DFT results

r²SCAN gives ReSc2Si2 [No. 127] a Re quadrupolar coupling constant C_Q (absolute value) of 1590 MHz, a highest Re NQR frequency of 477 MHz, a zz component of the Si electric-field-gradient tensor in its principal axis system of 1.63 ×10²¹ V/m² and a Si-site field-gradient asymmetry parameter of 0.84.